Simulation summary

| crystal | space group | functional | remark | result |
|---|---|---|---|---|
| intermetallic AgLaY | Cmcm, no. 63 | r2SCAN-L | doubtful: it includes the strain energy of another functional's geometry | ΔE$_f$ -0.15 eV/atom |
| magnesium cadmium zinc selenide MgCdZn$_2$Se$_4$ | P3m1, no. 156 | PET-OMat-S+D3(BJ) (machine-learned potential) | - | elastic stiffness c44 16.38 GPa; polycrystalline Poisson's ratio ν (Hill average) 0.342; longitudinal sound velocity v$_l$ (polycrystalline) 4.062 km s⁻¹; polycrystalline transverse sound velocity 1.990 km s⁻¹; Debye temperature from elastic constants 227.7 K |